compound	space group	system	functional	remark	result	measured
rubidium difluorophosphate (RbPO2F2)	Pnma, No. 62	-	HSE06	-	theoretical band gap 7.31 eV	-
Li5ReN4	Pmmn, No. 59	-	r²SCAN+rVV10	-	theoretical band gap 3.32 eV	-
alpha-Bi2O2(SeO3)	Aem2, No. 39	gap: HSE06, wavelength: 589, thickness: 500	r²SCAN with spin-orbit coupling, by independent particles and with the shift to HSE06's gap, where absorption reaches 1 per μm	by direct transitions alone, 0.14 eV above the indirect gap	photon energy at which absorption reaches 1 per μm with spin-orbit coupling 3.86 eV	-
Ag2ZnSiTe4	I-4, No. 82	-	r2SCAN	-	lattice thermal conductivity along a at 300 K by the Boltzmann equation in r2SCAN 1.28 W/(m K); lattice thermal conductivity along b at 300 K by the Boltzmann equation in r2SCAN 1.28 W/(m K); lattice thermal conductivity along c at 300 K by the Boltzmann equation in r2SCAN 1.21 W/(m K); free path beyond which half of the heat is carried at 300 K by the Boltzmann equation in r2SCAN 59.1 nm; mean lattice thermal conductivity with one isotope of each element at 300 K by the Boltzmann equation in r2SCAN 1.28 W/(m K); share of the heat-carrying phonons' scattering that is by four-phonon collisions at 300 K by the Boltzmann equation in r2SCAN 23.0 %	-
Sc2Ir3Al	Cmmm, No. 65	(100) facet	r2SCAN	-	work function 4.44 eV	-
Tl2GeSe3	P-1, No. 2	-	Boltzmann equation in r²SCAN+rVV10	-	mean width of the phonons, as a share of their frequency, at 300 K by the Boltzmann equation in r2SCAN 11.40 %	-
silicon monotelluride (SiTe)	Pnma, No. 62	-	r2SCAN	-	shear modulus 11 GPa; Young's modulus 28 GPa	-
TmAgSe2	P212121, No. 19	-	r2SCAN	-	density 7.48 g/cm³; energy above competing phases 5 meV/atom	density 7.35 g/cm³ (orthorhombic, AgErSe2 type, X-ray density)
SrBi2	C2/m	-	r²SCAN+rVV10	-	net moment 0.00 μB per atom	-
CsPrS2	P63/mmc	(10-12) surface	r²SCAN+rVV10	-	surface energy 0.61 J/m²	-
HfZnGa	P-6m2, No. 187	(21-30) facet	PBEsol	-	surface energy 1.76 J/m²	-
AgSb3	R-3m, No. 166	-	r²SCAN+rVV10	-	ratio of the second-greatest to the greatest of the three principal plasma energies 0.90; share of sunlight that a flat surface absorbs 18 %; transmittance of daylight through a film 200 nm thick 0.00 %; plasmonic quality −ε1/ε2 at 555 nm 1.44; reflectance at 555 nm 82 %; contrast of the reflectance between polarisations at 555 nm 5 points	-
CaCuSn	Imm2	-	r2SCAN	-	spin polarisation of the current, negative for the minority spin 0.00 %; lowest plasma frequency of any direction 2.30 eV; highest plasma frequency of any direction 4.05 eV; resistivity times mean free path 27.5 10⁻¹⁶ Ω m²; resistivity times mean free path, along the best axis 16.1 10⁻¹⁶ Ω m²; resistivity times mean free path, along the worst axis 43.9 10⁻¹⁶ Ω m²	-
K2CdO2	Pbcn, No. 60	-	r2SCAN	-	lattice thermal conductivity in its best direction at 300 K by the Boltzmann equation in r2SCAN 2.40 W/(m K)	-
Sc3Bi2Te	C2/m	(131) surface	r²SCAN+rVV10	-	work function 3.71 eV	-
Zn2InPN4	Pmn21, No. 31	-	r²SCAN+rVV10	-	volume 11.4 Å³ per atom	-
Sr2PtZn3	Fmmm, No. 69	-	r²SCAN, for the best-conducting or the mean polarisation	-	energy of the lowest plasmon for the best-conducting or the mean polarisation 6.83 eV	-
MgHgO2	R-3m, No. 166	-	HSE06	-	theoretical least direct gap 3.76 eV; theoretical band gap with spin-orbit coupling 3.18 eV; density 7.95 g/cm³; energy above competing phases 16 meV/atom	-
Sc2Ge2O7	Fd-3m	-	r²SCAN+rVV10	-	shear modulus 139 GPa; Young's modulus 350 GPa	-
CsPt2Se3	R-3m, No. 166	-	r2SCAN	-	energy of formation -0.79 eV per atom	-
BaTe3	P-421m	-	perturbation theory (r²SCAN)	-	electronic permittivity, as AMSET was given it 11.3	-
K4MnBr6	R-3c	(11-20) surface	r2SCAN	-	ionization potential 5.18 eV	-
Zn3BeS4	R3m, No. 160	-	BSE on r²SCAN	-	linear dichroism of the Be K edge 8.25 Mb; depth of the Be K edge's first peak under the conduction band by the Bethe-Salpeter equation 0.7 eV	-
strontium diazide (Sr(N3)2)	Fddd, No. 70	-	r2SCAN	-	lattice thermal conductivity along a at 300 K by the Boltzmann equation in r2SCAN 1.55 W/(m K); lattice thermal conductivity along b at 300 K by the Boltzmann equation in r2SCAN 1.76 W/(m K); lattice thermal conductivity along c at 300 K by the Boltzmann equation in r2SCAN 1.21 W/(m K); free path beyond which half of the heat is carried at 300 K by the Boltzmann equation in r2SCAN 7.8 nm; mean lattice thermal conductivity with one isotope of each element at 300 K by the Boltzmann equation in r2SCAN 1.51 W/(m K); share of the heat-carrying phonons' scattering that is by four-phonon collisions at 300 K by the Boltzmann equation in r2SCAN 50.0 %	-
Sr5Rh14B10	Fmmm, No. 69	(010) facet	r2SCAN	-	work function 2.96 eV	-
V8N	P42/mnm, No. 136	-	r2SCAN	-	density 6.28 g/cm³; energy above competing phases -13 meV/atom; cohesive energy 5.07 eV/atom; states at Fermi level 0.95 per eV per atom	-
Sc3VC4	Immm, No. 71	-	r2SCAN	-	energy of formation -0.57 eV per atom	-
Sb4O5I2	P21/c, No. 14	-	r²SCAN+rVV10	-	highest vibration at Γ, without the longitudinal shift 819 cm⁻¹; scattering efficiency of the strongest Raman line between 120 and 400 cm⁻¹ 534.5 10⁻⁹ per cm and steradian; share of the strongest Raman line between 120 and 400 cm⁻¹ in the spectrum's area 10 %; scattering efficiency of all the Raman lines between 120 and 400 cm⁻¹, longitudinal ones aside 2156.7 10⁻⁹ per cm and steradian	-
TlSr2BiO6	C2/m, No. 12	-	HSE06	-	theoretical least direct gap 1.03 eV	-
ZnGa2TeS3	P2/m, No. 10	-	AMSET (on HSE06's bands)	-	mobility of electrons in the photodiode 26.4 cm²/(V s); mobility of holes in the photodiode 50.0 cm²/(V s)	-
TiV(PO4)2	R3	-	r²SCAN+U	-	density 3.26 g/cm³; energy above competing phases 10 meV/atom	-
TaAl	P4/mmm, No. 123	-	r2SCAN	-	energy of formation -0.28 eV per atom	TaAl (phase not stated): formation enthalpy -19.2 kcal/mol (298 K)